When an In atom (bonded to 6 O at 2.10 to 2.35 Å) in amorphous In-Ga-Zn oxide (In:Ga:Zn = 1:2:1) (defect-free, quenched sample 5) is calculated with HSE06 on r2SCAN geometries (remark: such values missed their lab check, which had only other elements; a learned potential made the glass), the quadrupole coupling C_Q of ¹¹⁵In is -210 MHz.
We ran HSE06 on r2SCAN geometries on an In atom (bonded to 6 O; 3.88 Å from the defect) at an O vacancy holding one H (charge -1; as H on metal; the missing O was bonded to 3 In and 2 Zn; nearest metals In at 1.8 Å, Zn at 2.1 Å, In at 2.3 Å, In at 2.8 Å and Zn at 2.9 Å) in amorphous oxide of In and Zn in the atomic ratio 1:2 (remark: such values missed their lab check, which had only other elements; a learned potential made the glass; it may ionize in a larger cell; metals trap two of the electrons, and in HSE06 such forms are almost never as stable as charge +1) and found that its quadrupole coupling C_Q of ¹¹⁵In is -184 MHz.
When an In atom (bonded to 6 O; 3.42 Å from the defect) at interstitial H (charge -1; as a hydroxyl; nearest metals In at 2.5 Å, Ga at 2.6 Å, In at 2.6 Å, In at 2.7 Å and In at 3.3 Å) in amorphous oxide of In and Ga in the atomic ratio 2:1 is calculated with LAK on r2SCAN geometries (remark: such values missed their lab check, which had only other elements; a learned potential made the glass; metals trap two of the electrons, and in HSE06 such forms are almost never as stable as charge +1), the quadrupole coupling C_Q of ¹¹⁵In is -147 MHz.
We ran HSE06 on r2SCAN geometries on an In atom (bonded to 5 O at 2.07 to 2.19 Å) (the higher in coupling of 2 such) in amorphous In-Ga-Zn oxide (In:Ga:Zn = 3:2:1) (defect-free, quenched sample 6) (remark: such values missed their lab check, which had only other elements; a learned potential made the glass) and found that its quadrupole coupling C_Q of ¹¹⁵In is 171 MHz.
When an In atom (bonded to 5 O at 2.07 to 2.15 Å) (the higher in coupling of 2 such) in amorphous oxide of In and Zn in the atomic ratio 5:1 (defect-free, quenched sample 4) is calculated with HSE06 on r2SCAN geometries (remark: such values missed their lab check, which had only other elements; a learned potential made the glass), the quadrupole coupling C_Q of ¹¹⁵In is 234 MHz.
We ran LAK on r2SCAN geometries on an In atom (bonded to 4 O; to 5 O without the defect; 2.57 Å from the defect) at an O vacancy (charge +2; the missing O was bonded to 1 In, 1 Ga and 2 Zn; nearest metals Zn at 2.2 Å, Zn at 2.4 Å, Ga at 2.5 Å, In at 2.6 Å and Ga at 3.5 Å) in non-crystalline InGaZnO4 (remark: such values missed their lab check, which had only other elements; a learned potential made the glass) and found that its quadrupole coupling C_Q of ¹¹⁵In is -353 MHz.
When an In atom (bonded to 5 O at 2.00 to 2.33 Å) in non-crystalline In–Ga–Zn oxide with [In]:[Ga]:[Zn] = 4:1:1 (defect-free, quenched sample 6) is calculated with HSE06 on r2SCAN geometries (remark: such values missed their lab check, which had only other elements; a learned potential made the glass), the quadrupole coupling C_Q of ¹¹⁵In is 280 MHz.
When an In atom (bonded to 6 O; 3.25 Å from the defect) at an O vacancy with one H 2.8 Å away (charge -1; as H on metal; the missing O was bonded to 3 In; the metals nearest to the vacant site are In at 1.6 Å, In at 1.8 Å, In at 2.3 Å, In at 3.2 Å and Ga at 3.6 Å) in non-crystalline In–Ga–Zn oxide with [In]:[Ga]:[Zn] = 3:1:1 is calculated with HSE06 on r2SCAN geometries (remark: such values missed their lab check, which had only other elements; a learned potential made the glass; it may ionize in a larger cell; metals trap two of the electrons, and in HSE06 such forms are almost never as stable as charge +1), the quadrupole coupling C_Q of ¹¹⁵In is 195 MHz.
When an In atom (bonded to 5 O; 2.76 Å from the defect) at interstitial H (charge -1; as a hydroxyl; nearest metals In at 2.5 Å, In at 2.5 Å, In at 2.6 Å, In at 2.8 Å and Ga at 3.0 Å) in amorphous oxide of In and Ga in the atomic ratio 1:1 is calculated with DFT-r2SCAN (remark: such values missed their lab check, which had only other elements; a learned potential made the glass; metals trap two of the electrons, and in HSE06 such forms are almost never as stable as charge +1; includes a lasting rearrangement of the glass; the sign means little, as η is near 1), the quadrupole coupling C_Q of ¹¹⁵In is -154 MHz and the field-gradient asymmetry η is 0.99.
When an In atom (bonded to 5 O; 2.91 Å from the defect) at interstitial H (charge -1; as a hydroxyl; nearest metals Ga at 2.3 Å, Zn at 2.5 Å, Zn at 2.8 Å, Ga at 2.9 Å and In at 2.9 Å) in non-crystalline In–Ga–Zn oxide with [In]:[Ga]:[Zn] = 2:3:1 is calculated with HSE06 on r2SCAN geometries (remark: such values missed their lab check, which had only other elements; a learned potential made the glass; it may ionize in a larger cell; metals trap two of the electrons, and in HSE06 such forms are almost never as stable as charge +1), the quadrupole coupling C_Q of ¹¹⁵In is 136 MHz.
We ran DFT-r2SCAN on an In atom (bonded to 6 O; 2.52 Å from the defect) at interstitial H (charge -1; as a hydroxyl; nearest metals Zn at 2.2 Å, Zn at 2.4 Å, In at 2.5 Å, Zn at 2.7 Å and In at 2.7 Å) in amorphous In-Ga-Zn oxide (In:Ga:Zn = 5:1:6) (remark: such values missed their lab check, which had only other elements; a learned potential made the glass; it may ionize in a larger cell; metals trap two of the electrons, and in HSE06 such forms are almost never as stable as charge +1) and found that its quadrupole coupling C_Q of ¹¹⁵In is 157 MHz and its field-gradient asymmetry η is 0.49.
When an In atom (bonded to 5 O; 3.02 Å from the defect) at interstitial H (charge -1; as H on metal; nearest metals Zn at 1.7 Å, In at 2.1 Å, In at 3.0 Å, Zn at 3.3 Å and In at 3.9 Å) in amorphous oxide of In and Zn in the atomic ratio 2:1 is calculated with LAK on r2SCAN geometries (remark: such values missed their lab check, which had only other elements; a learned potential made the glass; usually not the lowest form at this charge), the quadrupole coupling C_Q of ¹¹⁵In is 268 MHz.
We ran HSE06 on r2SCAN geometries on an In atom (bonded to 6 O; 2.74 Å from the defect) at interstitial H (charge +1; as a hydroxyl; nearest metals Zn at 2.3 Å, Zn at 2.4 Å, In at 2.7 Å, Zn at 2.9 Å and Zn at 3.2 Å) in amorphous oxide of In and Zn in the atomic ratio 1:3 (remark: such values missed their lab check, which had only other elements; a learned potential made the glass; includes a lasting rearrangement of the glass) and found that its quadrupole coupling C_Q of ¹¹⁵In is 269 MHz.
We ran HSE06 on r2SCAN geometries on an In atom (bonded to 6 O; 3.07 Å from the defect) at an O vacancy holding two H (charge +2; as one H on metal and a hydroxyl; the missing O was bonded to 1 In and 2 Zn; nearest metals Zn at 1.9 Å, Zn at 2.0 Å, In at 2.1 Å, In at 3.3 Å and Ga at 3.4 Å) in amorphous In-Ga-Zn oxide (In:Ga:Zn = 3:1:2) (remark: such values missed their lab check, which had only other elements; a learned potential made the glass) and found that its quadrupole coupling C_Q of ¹¹⁵In is -297 MHz.
We ran DFT-r2SCAN on an In atom (bonded to 6 O; 3.74 Å from the defect) at interstitial H (charge +1; as a hydroxyl; nearest metals Ga at 2.2 Å, In at 2.6 Å, In at 3.0 Å, Ga at 3.1 Å and In at 3.2 Å) in amorphous In-Ga oxide (In:Ga = 3:1) (remark: such values missed their lab check, which had only other elements; a learned potential made the glass) and found that its quadrupole coupling C_Q of ¹¹⁵In is 211 MHz and its field-gradient asymmetry η is 0.51.
When an In atom (bonded to 5 O; 3.32 Å from the defect) at an O vacancy (charge 0; the missing O was bonded to 4 Zn; nearest metals Zn at 1.6 Å, Zn at 1.8 Å, Zn at 1.8 Å, Zn at 2.2 Å and Zn at 2.7 Å) in amorphous oxide of In and Zn in the atomic ratio 1:5 is calculated with LAK on r2SCAN geometries (remark: such values missed their lab check, which had only other elements; a learned potential made the glass; it may ionize in a larger cell; the sign means little, as η is near 1), the quadrupole coupling C_Q of ¹¹⁵In is -147 MHz.
When an In atom (bonded to 6 O; 3.83 Å from the defect) at an O vacancy with one H 2.3 Å away (charge -1; as H on metal; the missing O was bonded to 1 In and 3 Zn; the metals nearest to the vacant site are In at 1.5 Å, Zn at 1.7 Å, Zn at 1.9 Å, Zn at 2.4 Å and Zn at 3.4 Å) in amorphous oxide of In and Zn in the atomic ratio 1:1 is calculated with HSE06 on r2SCAN geometries (remark: such values missed their lab check, which had only other elements; a learned potential made the glass; it may ionize in a larger cell; metals trap two of the electrons, and in HSE06 such forms are almost never as stable as charge +1), the quadrupole coupling C_Q of ¹¹⁵In is 204 MHz.
When an In atom (bonded to 6 O; 2.40 Å from the defect) at interstitial H (charge +1; as a hydroxyl; nearest metals Ga at 2.3 Å, In at 2.4 Å, Ga at 2.5 Å, In at 2.7 Å and Ga at 2.8 Å) in amorphous oxide of In and Ga in the atomic ratio 1:5 is calculated with DFT-r2SCAN (remark: such values missed their lab check, which had only other elements; a learned potential made the glass; the sign means little, as η is near 1), the quadrupole coupling C_Q of ¹¹⁵In is -234 MHz and the field-gradient asymmetry η is 0.94.
We ran LAK on r2SCAN geometries on an In atom (bonded to 5 O; 3.20 Å from the defect) (the lower in coupling of 2 such) at interstitial H (charge -1; as H on metal; nearest metals In at 1.8 Å, In at 2.0 Å, In at 3.1 Å, In at 3.2 Å and In at 3.2 Å) in non-crystalline In2O3 (remark: such values missed their lab check, which had only other elements; a learned potential made the glass; usually not the lowest form at this charge; the sign means little, as η is near 1) and found that its quadrupole coupling C_Q of ¹¹⁵In is -229 MHz.
We ran HSE06 on r2SCAN geometries on an In atom (with a share of the trapped electrons; neighbours O at 2.15, 2.16 and 2.35 Å; nearest metal Ga at 2.74 Å; 1.79 Å from the defect) at an O vacancy (charge 0; the missing O was bonded to 1 In and 2 Ga; nearest metals Ga at 1.8 Å, In at 1.8 Å, Ga at 2.8 Å, Ga at 3.3 Å and Zn at 3.3 Å) in non-crystalline In–Ga–Zn oxide with [In]:[Ga]:[Zn] = 1:3:2 (remark: such values missed their lab check, which had only other elements; a learned potential made the glass) and found that its quadrupole coupling C_Q of ¹¹⁵In is 323 MHz and its field-gradient asymmetry η is 0.73.
When an In atom (bonded to 6 O; 3.49 Å from the defect) at interstitial H (charge -1; as a hydroxyl; nearest metals Ga at 2.5 Å, In at 2.7 Å, In at 2.9 Å, In at 2.9 Å and In at 2.9 Å) in amorphous In-Ga-Zn oxide (In:Ga:Zn = 10:1:1) is calculated with DFT-r2SCAN (remark: such values missed their lab check, which had only other elements; a learned potential made the glass; metals trap two of the electrons, and in HSE06 such forms are almost never as stable as charge +1), the quadrupole coupling C_Q of ¹¹⁵In is 236 MHz and the field-gradient asymmetry η is 0.48.
We ran HSE06 on r2SCAN geometries on an In atom (bonded to 6 O; to 5 O without the defect; 3.64 Å from the defect) at interstitial H (charge -1; as H on metal; nearest metals Ga at 1.7 Å, In at 1.9 Å, Ga at 3.0 Å, Ga at 3.3 Å and In at 3.3 Å) in amorphous oxide of In and Ga in the atomic ratio 1:2 (remark: such values missed their lab check, which had only other elements; a learned potential made the glass; usually not the lowest form at this charge; the sign means little, as η is near 1) and found that its quadrupole coupling C_Q of ¹¹⁵In is 131 MHz.